Computed values

We ran LC-ωPBE-D3(BJ)/SMD//B3LYP-D4 on Al–As bond cleavage in Al(OH)₂(H₂O)-AsH₂ (a cluster model of AlAs) by HCl in aqueous solution (3 additional explicit water molecules, 1 M preassociated etchant, direct pathway without adduct formation) (remark: this method missed its lab check; the metal has fewer neighbors than in many solids, so may react far more easily than its film; the metal may hold too few waters; ωB97M-V's barriers on metals are below measured ones) and found that its Gibbs free energy of activation ΔG‡ at 25 °C for the greatest climb from the reactants or any previously reached minimum (whether or not on the path) is 45.3 kJ/mol and its base-10 logarithm of the per-bond Eyring rate in s⁻¹ at 25 °C and a pre-associated etchant concentration of 1 mol L⁻¹ is 4.9.

When an ordered monolayer of the phosphonic acid C8H19O3P (R-PO(OH)2 → RPO3H* + ½ H2, R = octyl) on bare tetragonal W2N(001), of the β-Mo2N type (3.64 molecules per nm², 2 per cell) is calculated with rev-vdW-DF2 (remark: this kind of calculation missed its lab check), the monolayer thickness (top atom of the uncoated surface to top atom of the molecules, excluding H) is 10.0 Å.

We ran LDA on r²SCAN+rVV10 geometries on a shorted metal-ferroelectric-metal structure of Pca2_1 Hf₀.₅Zr₀.₅O₂(001) with Ta-terminated TaN(111) as top and bottom electrodes (8 cation layers thick, ordered alloy, rock-salt TaN strained to match the film, abrupt interfaces, single domain, polarization referenced to cubic fluorite, 1/2 extra N per outermost cation at the top interface, polarization pointing toward that interface) (remark: not checked against measurements; an electrode reconstructed; the film became distorted at an interface; an electrode reconstructed in the reference capacitor; includes any change in the interface's reconstruction) and found that its energy change on adding nitrogen to the stoichiometric interface from N₂ at 0 K, no correction applied is -3.49 eV per N added.

We ran rev-vdW-DF2//r²SCAN+rVV10 on the reaction O-H* + SnMe(NMe2)3 → O-SnMe(NMe2)2* + HNMe2 (first ligand exchange) on bixbyite-structure In₂O₃(111) surface hydroxylated with 3.4 bridge-bonded OH per nm² (1.78 nm² surface cell) (remark: r2SCAN+rVV10 missed its lab check on barriers; a barrierless path may exist; the path ends above the lowest product, and the step's own rise may be far lower; the saddle may be that of another motion) and found that its overall energy barrier including desorption (largest rise from any state to a later one) is 0.78 eV.

We ran PBE0-D3(BJ)/SMD//B3LYP-D4 on the rupture of the Si–N linkage of Si(NHSiH₃)₂(OH)-NHSiH₃, a molecular model of silicon nitride, by HF together with H₃PO₄ in aqueous medium (3 more waters included explicitly, 1 mol dm⁻³ etchant with its components already associated, proceeds associatively) (remark: this method missed its lab check) and found that its second-intermediate free energy referenced to the free reactants (adduct, 25 °C) is 6.0 kJ/mol.

We ran rev-vdW-DF2 on SiH3N(CH3)2 adsorbed on Si-terminated MnP-type RhSi(011) (axes b < a < c) precovered with 3.8 CH2CHCH2 per nm² (surface cell area 1.58 nm²) (remark: the layer rearranges into a higher form than its reference, and a lower one may exist; an adsorbed state may be short-lived; it may split as it lands; the layer has a lower arrangement that the search missed) and found that its largest Si-H bond length inside the adsorbate is 1.81 Å.

When a C atom (in C9H17N2Zr; bonded to H, 2 C and Zr; one of 5 alike) of the adsorbed product of the step O-H* + ZrCp(NMe2)3 → O-Zr(C5H5)(NMe2)2* + HNMe2 on hydroxylated (001) face of monoclinic-phase ZrO₂ bearing 7.5 bridging OH groups per square nanometer (adsorbed at an areal density of 0.93/nm²) is calculated with HSE06 ΔSCF on r²SCAN+rVV10 geometries (remark: its lab check passed, but had no case like this; the product may have lower forms), the EB(C 1s) (adsorbate-free surface E_vac = 0, calibrated to one experimental line) is 289.60 eV.

We ran r2SCAN on the N_{O}–N_{O} complex in rutile germanium oxide (charge -1, C1 symmetry, local vibrational mode: the highest of 2) (remark: its lab check passed, but had no case like this) and found that its ν_harm is 952 cm-1, its harmonic LVM frequency (defect nitrogen pair as ¹⁵N¹⁵N instead of ¹⁴N¹⁴N) is 926 cm-1 and its ω_harm (¹⁶O → ¹⁸O at a nearby O) is 947 cm-1.

When the reaction O-H* + O-Zr(C5H5)(NMe2)2* → (O)2Zr(C5H5)(NMe2)* + HNMe2 (later ligand exchange; following O-H* + ZrCp(NMe2)3 → O-Zr(C5H5)(NMe2)2* + HNMe2; the grafted Zr is bonded to two O of the surface) on monoclinic HfO₂(1̄11) with hydroxyl coverages of 2.3 OH/nm² (terminal) and 2.3 OH/nm² (bridging) (1.31 nm² surface cell) is calculated with transition-state theory on rev-vdW-DF2//r²SCAN+rVV10 (remark: r2SCAN+rVV10 missed its lab check on barriers; a higher saddle may lie on the way; the products lie above the transition state), the decadic logarithm of the kinetic constant for passing over the barrier, k in s⁻¹, at 100 °C is 0.1, the decadic logarithm of the kinetic constant for passing over the barrier, k in s⁻¹, at 200 °C is 2.9, the decadic logarithm of the kinetic constant for passing over the barrier, k in s⁻¹, at 300 °C is 4.8 and the decadic logarithm of the kinetic constant for passing over the barrier, k in s⁻¹, at 400 °C is 6.0.

We ran LDA on wurtzite AlN with Ca on 16.7% of the cation sites and Zr on 16.7% of the cation sites ((0001) film at 0% biaxial strain, one quasi-random Al32Ca8Zr8N48 cell, uniform polarization reversal through the layered hexagonal structure) (remark: the same calculation in r2SCAN+rVV10 missed its lab check; real films switch at far lower fields) and found that its intrinsic Ec from the steepest slope of the path (forward) is 24.7 MV/cm and its intrinsic coercive field from the maximum slope of the switching path, backward is 24.9 MV/cm.

We ran ωB97X-D3(BJ) on the post-reaction complex of the gas-phase ligand exchange ScBr₃ + Al(N(CH₃)₂)3 → Sc(N(CH₃)₂)Br₂ + Al(N(CH₃)₂)2Br (multiplicity = 1) and found that its distance between the Al and Br atoms that become bonded in the reaction is 2.29 Å and its Mayer bond index of the Al-Br bond that the reaction creates is 1.12.

We ran r²SCAN on HSE06 geometries on the N_{O}–N_{O} complex in ordered Hf₀.₅Zr₀.₅O₂ [Pc] (polar orthorhombic phase, Hf and Zr in alternate (001) planes, charge -1, spin 1/2, on the O site with 2 Hf and 1 Zr at a mean 2.11 Å and the O site with 2 Hf and 2 Zr at a mean 2.19 Å, about C1 symmetry, nucleus: Zr with 5 O at 2.06 to 2.29 Å and 2 N at 2.09 to 2.21 Å, 2.21 Å from the atom with the most spin) (remark: this charge is never the stable one) and found that its net unpaired spin inside the atomic Voronoi polyhedron is -0.016 electrons.

We ran r²SCAN on HSE06 geometries on O on N's site next to Si on N's site in β-Si3N4 [P63/m] (charge -1, spin 1/2, on the N site with 3 Si at a mean 1.74 Å and the N site with 3 Si at a mean 1.74 Å, about C1 symmetry, nucleus: Si with 1 O at 1.66 Å, 2 N at 1.73 to 1.75 Å and 1 Si at 2.17 Å, 3.22 Å from the atom with the most spin) (remark: the isotropic part lacks core polarization) and found that its ²⁹Si isotropic hyperfine coupling constant is -35.5 MHz and its axial component b of the ²⁹Si hyperfine tensor (A∥ = a + 2b) is -3.94 MHz.

When a surface O atom (bonded to H and 2 Al, and to Al of the adsorbate; 0.1 Å above the adsorbate-free surface's top heavy atom) beside the adsorbed product of the step (O)2AlCl* + H2O → (O)2Al(OH)* + HCl (earlier: AlCl3 monomer binds at O-H and loses Cl as HCl, then the grafted group loses Cl as HCl to another O-H) on hydroxylated α-Al2O3(0001), with 15.3 bridging OH per nm² (coverage 0.73 per nm²) is calculated with r²SCAN ΔSCF on r²SCAN+rVV10 geometries (remark: its lab check passed, but had no case like this; the product may have lower forms), the EB(O 1s) (adsorbate-free surface E_vac = 0, calibrated to one experimental line) is 537.06 eV, the O 1s CLS relative to the substrate component is 2.82 eV, the initial-state contribution to the substrate-referenced oxygen 1s binding-energy shift is 1.95 eV and the screening component of the substrate-referenced oxygen 1s binding-energy shift is 0.87 eV.

We ran a collision-limit estimate on r²SCAN-D4//PBE0-D3(BJ) on the gas-phase reaction InMe2(NiPr2) → InMe2 + NiPr2 (remark: not checked against measurements) and found that its maximum possible log10 k∞ at 300 °C, k∞ in s⁻¹ is -0.7 and its maximum possible log10 k∞ at 400 °C, k∞ in s⁻¹ is 2.5.

We ran RPBE ΔSCF on r²SCAN+rVV10 geometries on a Mo atom (bonded to 6 F) of intact adsorbed MoF6 on CoSi₂(111) (bare, Si-Co-Si termination) (adsorbed at an areal density of 0.91/nm²) (remark: not checked against measurements; partly dissociated, with a bond stretched by over 18%; at best metastable, as a reacted form is lower; about the mean of a spin-split line; less sure for a transition metal in a compound) and found that its work-function-corrected Mo 3d5/2 binding energy shift vs. Mo with 6 bonded F neighbours in MoF₆ vapour (Φ of the adsorbate-free surface added) is -8.59 eV.

When an O atom (bonded to 1 In, 1 Ga and 2 Zn; 3.96 Å from the defect) at interstitial H (charge -1; as a hydroxyl; nearest metals Ga at 2.6 Å, Ga at 2.7 Å, In at 2.9 Å, Ga at 3.0 Å and Ga at 3.4 Å) in glassy InGaZnO₄ is calculated with HSE06 on r²SCAN geometries (remark: such values missed their lab check; a learned potential made the glass; metals trap two of the electrons, and in HSE06 such forms are almost never as stable as charge +1; includes a lasting rearrangement of the glass), the ¹⁷O quadrupolar coupling constant C_Q is 4.01 MHz.

We ran HSE06 (relaxed in HSE06) on the V_O+H complex in a-InLaO with In:La = 5:1 (site mean) (remark: a learned potential made the glass; not checked against measurements; in r2SCAN it would probably ionise first at some sites) and found that its lowest single-hop barrier from metal-bound H to hydroxyl, charge state +1 is 1.26 eV and its lowest barrier for a single H hop between metal atoms, charge state +1 is 2.27 eV.

When a Cl monomer on Mo(100) is calculated with PBEsol, the closest Mo separation at the diffusion saddle point (lowest-barrier hop) is 2.48 Å, the adatom height at the transition state of the easiest hop, relative to the clean surface's outermost atom is 1.86 Å, the Bader charge at the transition state of the lowest-barrier hop is -0.63 e and the magnitude of the adatom's Hirshfeld spin moment at the transition state of the lowest-barrier hop is 0.00 μ_B.

When Pca2₁ HfO₂ with Mg on 6.25% and Ta on 12.5% of the cation sites (stress-free, single Hf₂₆Ta₄Mg₂O₆₄ special quasirandom structure, collective polarization reversal through the nonpolar tetragonal intermediate) is calculated with r²SCAN+rVV10 (remark: the tetragonal structure is distorted), the mean displacement of the anion sublattice relative to the cation sublattice is 0.552 Å and the mean effective charge of an anion over its switching displacement is -1.95 e.

When the aqueous cleavage of the Si-H bond of SiH-H on an edge of a ten-atom cage cut from silicon and capped with H, as on a (100) face (a cluster model of silicon) by water (helped by H3PO4) (3 more waters included explicitly, 1 mol dm⁻³ etchant, proceeds directly with no adduct) is calculated with r²SCAN-D4/SMD//B3LYP-D4 (remark: this method missed its lab check), the Gibbs energy of activation at 25 °C taken as the largest increase from the reactants or any preceding minimum is 127.2 kJ/mol and the common logarithm of the transition-state theory (TST) rate per bond per second in 1 molar etchant at 25 °C is -9.5.

We ran r²SCAN+rVV10 on Pd6 cluster on Pt(111) (most favorable stacked or standing-up configuration) (remark: the program warned about an electronic state) and found that its shortest Pd-Pd distance in the cluster is 2.55 Å, its nearest-neighbor distance to a surface Pt atom is 2.56 Å, its Bader net charge on the supported cluster (positive = electron-deficient) is 0.34 e, its net spin magnetization of the cluster by Hirshfeld partitioning is 0.0 μ_B and its adhesion energy relative to the free cluster frozen in its supported geometry (positive = bound) is 12.16 eV.

When an isolated 5.01 nm thick (100) slab of cubic iridium [Fm3̄m] (26-monolayer film, J ∥ [001], 300 K) is calculated with PBEsol on rescaled r²SCAN geometries (remark: not checked against measurements), the ballistic Landauer conductance per width is 113 G₀/nm, the ballistic conductance normalised to cross-sectional area is 1.75 ×10¹⁵ S/m², the ballistic conductance per area normalized to the bulk value is 0.852 and the bulk-normalized conductivity (CRTA, same τ as bulk) is 0.728.

When the aqueous conversion of [Zr(C7H5O2)(OH)3(H2O)2] (distorted octahedral, singlet, ligand bound by 1 carboxyl O) to [Zr(C7H5O2)(OH)3(H2O)3] (capped octahedral, singlet, ligand bound by 1 carboxyl O) (balanced by liquid water; ligand, in any protonation state: benzoate) is calculated with r²SCAN-D4/SMD//B3LYP-D4 with no outer waters (remark: not checked against measurements), the Gibbs energy change under standard-state conditions at 25 °C is 28.4 kJ/mol.

When Tc on Si's site in alpha-quartz SiO2 [P3221] (net spin 3 μB at charge -2 and 4 μB at charge -3, in a metastable form at charge -2) is calculated with DD-r²SCAN (remark: an unsure charge correction; such values missed their lab check), the Franck–Condon shift dFC in charge state -2, from the geometry of charge state -3 is 1.56 eV, the mean number of phonons emitted (Huang–Rhys factor) on relaxing in charge state -2 from the charge -3 geometry is 52, the ħΩ (charge -2, -2/-3 configuration coordinate) is 25 meV, the Franck–Condon shift dFC in charge state -3, from the geometry of charge state -2 is 1.56 eV, the mean number of phonons emitted (Huang–Rhys factor) on relaxing in charge state -3 from the charge -2 geometry is 55 and the ħΩ (charge -3, -2/-3 configuration coordinate) is 23 meV.

When an added Co atom in NiSi2 [Fm-3m] (having taken the site of one Ni, which it pushed off) is calculated with r2SCAN (remark: the real crystal may never be dilute in its defects), the Ω_rel (supercell size: 192 sites) is 3.2 Å^3, the nearest defect atom–Si distance is 2.31 Å and the QTAIM charge of the Co defect atom is -0.95 e.

We ran optB86b-vdW on r²SCAN geometries on Cr on Al's site in V2AlC [P63/mmc] (remark: not checked against measurements) and found that its Cr impurity formation energy, referenced to bulk Cr and bulk Al is 1.56 eV.

When gaseous IrCp(CO)(NCMe) (name: (acetonitrile)(carbonyl)(cyclopentadienyl)iridium) is calculated with binary-encounter-Bethe (BEB) theory on G0W0 levels//ωB97X-D3(BJ) (remark: not checked against measurements), the ⟨σ_ion v⟩ for Maxwellian electrons at kT_e = 2 eV is 1.5e-15 m³/s, the ⟨σ_ion v⟩ for Maxwellian electrons at kT_e = 3 eV is 8.7e-15 m³/s, the ⟨σ_ion v⟩ for Maxwellian electrons at kT_e = 5 eV is 4.6e-14 m³/s and the ⟨σ_ion v⟩ for Maxwellian electrons at kT_e = 10 eV is 2.1e-13 m³/s.

We ran BEEF-vdW on rescaled rev-vdW-DF2 geometries on outward diffusion of F at the Ni/Si-terminated NiSi(111) surface (axes b < a < c, the most weakly bound atom of an adsorbed layer of 10.4 F atoms/nm² (8 per cell), with the others left on the surface, from its most stable site 2.15 to 4.3 Å deep to that up to 2.15 Å deep) (remark: not checked against measurements; a host atom moved far off its site; the saddle leads to a state with a displaced host atom; not the effective barrier, as the route passes a lower minimum that would trap the atom) and found that its saddle-point energy relative to the initial site, ZPE not included is 0.84 eV.

When the reaction GeH4(g) + Cl* → GeH3* + HCl(g) (exchange with a surface group; the two bonds swap partners) at a surface Sn atom next to Ge on Cl-covered Ge(001)-2×1 (2.56 nm² cell) is calculated with ωB97M-V//r²SCAN+rVV10 with a CCSD(T) cluster correction (remark: not checked against measurements), the adsorption energy prior to reaction, negative for binding is -0.22 eV, the reaction energy from separated reactants to separated products is -0.09 eV, the energy of the adsorbed products relative to the separated reactants, before desorption is -0.20 eV and the product desorption energy is 0.11 eV.

When the Va_{O}–Al_{Ga} complex in beta-gallia (3 Ga around the O site (mean 1.91 Å) and 6 O around the Ga site (mean 2.00 Å), M = 0 μ_B for charge +2, 1 μ_B for charge +1, charge +2 in its metastable form) is calculated with DD-r²SCAN (remark: one charge is never the lowest (negative U); the pair isn't bound at some charges; one vibration describes it poorly; the host also self-traps holes; from an extrapolated curve; such barriers missed their lab check, and real ones can be far lower), the Eb (Marcus), hole capture, q = +1 is 0.35 eV.

We ran HSE06 ΔSCF on r²SCAN geometries on non-crystalline In–Ga–Zn oxide with [In]:[Ga]:[Zn] = 3:1:1 (no defects, quench #8) (remark: such values missed their lab check; a learned potential made the glass) and found that its change in the mean O 1s − In 3d binding energy difference relative to crystalline In₂O₃ is -0.06 eV, its change in the average O 1s − Ga 2p binding energy difference relative to crystalline β-Ga₂O₃ is -0.43 eV and its change in the mean O 1s − Zn 2p binding energy difference relative to crystalline ZnO is -0.37 eV.